- amorphous Ga-Zn-O with Ga:Zn = 5:1, Ga atom (neighbours O at 1.81, 1.82, 1.83 and 1.88 Å; nearest metal Ga at 2.97 Å; 2.27 Å from the defect) at an O vacancy holding one H (charge 0; as H on metal; the missing O was bonded to 3 Ga; nearest metals Ga at 1.8 Å, Ga at 1.9 Å, Ga at 2.3 Å, Ga at 2.9 Å and Ga at 3.3 Å): LAK on r²SCAN geometries (remark: not checked against measurements; a learned potential made the glass; the isotropic part lacks core polarization; this form is never the stable one in HSE06) isotropic ⁶⁹Ga hyperfine coupling 111 MHz, principal ⁶⁹Ga hyperfine value (smallest in size) 107 MHz, principal ⁶⁹Ga hyperfine value (middle in size) 107 MHz, principal ⁶⁹Ga hyperfine value (largest in size) 119 MHz
- a-InGaZnO<sub>4</sub> cooled at a rate of 270 × 10¹² K/s, Ga atom (neighbours O at 1.87, 1.90 and 1.91 Å; nearest metal Zn at 2.81 Å; 1.32 Å from the defect) with the most spin in its sphere at an O vacancy (charge +1; the missing O was bonded to 2 In and 1 Ga; nearest metals Ga at 1.3 Å, In at 2.3 Å, In at 3.0 Å, Zn at 3.1 Å and Zn at 3.6 Å): r2SCAN (remark: not checked against measurements; a learned potential made the glass; it may ionize in a larger cell; this method's Ga and In couplings were 30 to 70% too small in two measured radicals; the isotropic part lacks core polarization; this form is never the stable one in HSE06) isotropic ⁶⁹Ga hyperfine coupling 2917 MHz, principal ⁶⁹Ga hyperfine value (smallest in size) 2849 MHz, principal ⁶⁹Ga hyperfine value (middle in size) 2853 MHz, principal ⁶⁹Ga hyperfine value (largest in size) 3050 MHz
- amorphous phase of In-Ga-Zn-O with 1:4:1 cation stoichiometry, Ga atom (neighbours O at 1.90, 1.90, 1.94, 1.95 and 1.95 Å; nearest metal Ga at 2.89 Å; 4.53 Å from the defect) at an O vacancy (charge +1; the missing O was bonded to 1 In, 2 Ga and 1 Zn; nearest metals Ga at 1.7 Å, Zn at 2.0 Å, Ga at 2.3 Å, In at 2.4 Å and Ga at 3.5 Å): HSE06 on r²SCAN geometries (remark: not checked against measurements; a learned potential made the glass; this method's Ga and In couplings were 30 to 70% too small in two measured radicals; the isotropic part lacks core polarization; this form is never the stable one in HSE06) isotropic ⁶⁹Ga hyperfine coupling 51.5 MHz, principal ⁶⁹Ga hyperfine value (smallest in size) 49.1 MHz, principal ⁶⁹Ga hyperfine value (middle in size) 49.3 MHz, principal ⁶⁹Ga hyperfine value (largest in size) 56.2 MHz
- amorphous phase of In-Ga-Zn-O with 1:3:2 cation stoichiometry, Ga atom (neighbours O at 1.83, 1.85 and 1.91 Å; H at 1.62 Å; nearest metal Ga at 2.86 Å; 1.62 Å from the defect) at an O vacancy holding one H (charge 0; as H on metal; the missing O was bonded to 1 In and 3 Ga; nearest metals Ga at 1.7 Å, In at 2.2 Å, Ga at 2.3 Å, Ga at 2.4 Å and Ga at 3.0 Å): LAK on r²SCAN geometries (remark: not checked against measurements; a learned potential made the glass; the isotropic part lacks core polarization; this form is never the stable one in HSE06) isotropic ⁶⁹Ga hyperfine coupling 192 MHz, principal ⁶⁹Ga hyperfine value (smallest in size) 176 MHz, principal ⁶⁹Ga hyperfine value (middle in size) 177 MHz, principal ⁶⁹Ga hyperfine value (largest in size) 225 MHz
- amorphous Ga-Zn-O with Ga:Zn = 1:1, Ga atom (neighbours O at 1.78, 1.83 and 1.87 Å; nearest metal Ga at 2.83 Å; 2.29 Å from the defect) at an O vacancy holding one H (charge 0; as H on metal; the missing O was bonded to 2 Ga and 1 Zn; nearest metals Zn at 1.9 Å, Ga at 1.9 Å, Ga at 2.3 Å, Zn at 3.3 Å and Ga at 3.3 Å): LAK on r²SCAN geometries (remark: not checked against measurements; a learned potential made the glass; the isotropic part lacks core polarization; this form is never the stable one in HSE06) isotropic ⁶⁹Ga hyperfine coupling 481 MHz, principal ⁶⁹Ga hyperfine value (smallest in size) 428 MHz, principal ⁶⁹Ga hyperfine value (middle in size) 429 MHz, principal ⁶⁹Ga hyperfine value (largest in size) 586 MHz
- amorphous Ga2O3, Ga atom (neighbours O at 1.90, 1.92, 1.93, 2.05 and 2.12 Å; nearest metal Ga at 2.90 Å; 3.71 Å from the defect) at an O vacancy (charge +1; the missing O was bonded to 3 Ga; nearest metals Ga at 1.7 Å, Ga at 2.0 Å, Ga at 2.3 Å, Ga at 3.3 Å and Ga at 3.3 Å): HSE06 on r²SCAN geometries (remark: not checked against measurements; a learned potential made the glass; this method's Ga and In couplings were 30 to 70% too small in two measured radicals; the isotropic part lacks core polarization; this form is never the stable one in HSE06) isotropic ⁶⁹Ga hyperfine coupling 74.0 MHz, principal ⁶⁹Ga hyperfine value (smallest in size) 72.3 MHz, principal ⁶⁹Ga hyperfine value (middle in size) 72.7 MHz, principal ⁶⁹Ga hyperfine value (largest in size) 76.9 MHz
- amorphous phase of In-Ga-Zn-O with 1:2:1 cation stoichiometry, Ga atom (neighbours O at 1.89, 1.90 and 1.93 Å; nearest metal Ga at 2.88 Å; 1.68 Å from the defect) with the most spin in its sphere at an O vacancy (charge +1; the missing O was bonded to 2 Ga and 1 Zn; nearest metals Ga at 1.7 Å, Zn at 2.0 Å, Ga at 2.6 Å, Zn at 3.4 Å and Ga at 3.5 Å): HSE06 on r²SCAN geometries (remark: not checked against measurements; a learned potential made the glass; this method's Ga and In couplings were 30 to 70% too small in two measured radicals; the isotropic part lacks core polarization; this form is never the stable one in HSE06) isotropic ⁶⁹Ga hyperfine coupling 3454 MHz, principal ⁶⁹Ga hyperfine value (smallest in size) 3372 MHz, principal ⁶⁹Ga hyperfine value (middle in size) 3372 MHz, principal ⁶⁹Ga hyperfine value (largest in size) 3619 MHz
- amorphous Ga-Zn-O with Ga:Zn = 2:1, Ga atom (neighbours O at 1.83, 1.83, 1.84 and 1.88 Å; nearest metal Zn at 2.84 Å; 1.45 Å from the defect) at an O vacancy (charge +1; the missing O was bonded to 3 Ga; nearest metals Ga at 1.5 Å, Ga at 2.2 Å, Ga at 2.6 Å, Zn at 3.3 Å and Ga at 3.3 Å): LAK on r²SCAN geometries (remark: not checked against measurements; a learned potential made the glass; the isotropic part lacks core polarization; this form is never the stable one in HSE06) isotropic ⁶⁹Ga hyperfine coupling 45.3 MHz, principal ⁶⁹Ga hyperfine value (smallest in size) 40.8 MHz, principal ⁶⁹Ga hyperfine value (middle in size) 41.5 MHz, principal ⁶⁹Ga hyperfine value (largest in size) 53.8 MHz
- amorphous In-Ga-O with In:Ga = 1:5, Ga atom (neighbours O at 1.84, 1.88 and 1.88 Å; nearest metal Ga at 2.80 Å; 1.82 Å from the defect) with the most spin in its sphere at an O vacancy (charge +1; the missing O was bonded to 1 In and 2 Ga; nearest metals Ga at 1.8 Å, Ga at 2.0 Å, In at 2.1 Å, Ga at 3.6 Å and Ga at 3.6 Å): r2SCAN (remark: not checked against measurements; a learned potential made the glass; this method's Ga and In couplings were 30 to 70% too small in two measured radicals; the isotropic part lacks core polarization; this form is never the stable one in HSE06) isotropic ⁶⁹Ga hyperfine coupling 1838 MHz, principal ⁶⁹Ga hyperfine value (smallest in size) 1774 MHz, principal ⁶⁹Ga hyperfine value (middle in size) 1776 MHz, principal ⁶⁹Ga hyperfine value (largest in size) 1965 MHz
- amorphous Ga-Zn-O with Ga:Zn = 1:5, Ga atom (neighbours O at 1.82, 1.84 and 1.84 Å; nearest metal Zn at 2.88 Å; 1.71 Å from the defect) with the most spin in its sphere at an O vacancy (charge +1; the missing O was bonded to 1 Ga and 3 Zn; nearest metals Ga at 1.7 Å, Zn at 1.9 Å, Zn at 2.2 Å, Zn at 2.7 Å and Zn at 3.3 Å): r2SCAN (remark: not checked against measurements; a learned potential made the glass; the structure isn't a minimum in HSE06; this method's Ga and In couplings were 30 to 70% too small in two measured radicals; the isotropic part lacks core polarization; this form is never the stable one in HSE06) isotropic ⁶⁹Ga hyperfine coupling 454 MHz, principal ⁶⁹Ga hyperfine value (smallest in size) 406 MHz, principal ⁶⁹Ga hyperfine value (middle in size) 411 MHz, principal ⁶⁹Ga hyperfine value (largest in size) 544 MHz
- amorphous phase of In-Ga-Zn-O with 2:1:2 cation stoichiometry, Ga atom (neighbours O at 1.83, 1.90 and 1.91 Å; nearest metal Zn at 2.86 Å; 1.88 Å from the defect) with the most spin in its sphere at an O vacancy (charge +1; the missing O was bonded to 1 In and 2 Ga; nearest metals Ga at 1.7 Å, Ga at 1.9 Å, In at 2.6 Å, Ga at 3.1 Å and Zn at 3.4 Å): HSE06 on r²SCAN geometries (remark: not checked against measurements; a learned potential made the glass; this method's Ga and In couplings were 30 to 70% too small in two measured radicals; the isotropic part lacks core polarization; this form is never the stable one in HSE06) isotropic ⁶⁹Ga hyperfine coupling 1122 MHz, principal ⁶⁹Ga hyperfine value (smallest in size) 1060 MHz, principal ⁶⁹Ga hyperfine value (middle in size) 1065 MHz, principal ⁶⁹Ga hyperfine value (largest in size) 1240 MHz
- amorphous phase of In-Ga-Zn-O with 1:3:6 cation stoichiometry, Ga atom (neighbours O at 1.84, 1.84, 1.85 and 1.87 Å; nearest metal Zn at 2.95 Å; 2.94 Å from the defect) at interstitial H (charge 0; as H on metal; nearest metals Zn at 1.8 Å, Zn at 1.8 Å, Ga at 2.9 Å, Ga at 2.9 Å and Zn at 3.2 Å): HSE06 on r²SCAN geometries (remark: a learned potential made the glass; the structure isn't a minimum in HSE06; this method's Ga and In couplings were 30 to 70% too small in two measured radicals; the isotropic part lacks core polarization; this form is never the stable one in HSE06) isotropic ⁶⁹Ga hyperfine coupling -33.4 MHz, principal ⁶⁹Ga hyperfine value (smallest in size) -31.9 MHz, principal ⁶⁹Ga hyperfine value (middle in size) -33.8 MHz, principal ⁶⁹Ga hyperfine value (largest in size) -34.4 MHz